{"formula": "monoclinic Sr₅Zn₂(100) surface", "sg": "C2/c", "case": "9.1 Å film", "xc": "SG4", "remark": "doubtful: it includes the strain energy of another functional's geometry", "surface formation energy [J m⁻²]": 0.48}
{"formula": "monoclinic Pt₃TeS₂Se₃", "sg": "Cm", "case": "two-dimensional crystal, 1 layer", "xc": "HSE12", "remark": "doubtful", "ionisation energy [eV]": 5.99}